Cr3Si-type Mo₃Al, pressurized to 6 GPa
functional: GGA-PBEsol
bulk resistivity at room temperature: 17 μΩ·cm
lab value: Mo3Al (Pm-3n) at ambient pressure: resistivity = 45.9 μΩ cm (293 K)